Simulation summary

## As2 Cu1 O6 in C2/m
DFT (r2SCAN) results
high-frequency edge of the phonon DOS: 779 cm⁻¹
average phonon frequency: 437 cm⁻¹
Debye temperature from the mean phonon frequency: 839 K
largest phonon DOS gap: 0 cm⁻¹
zero-point vibrational energy: 81.4 meV/atom
specific heat at constant volume at 298 K: 0.497 J g⁻¹ K⁻¹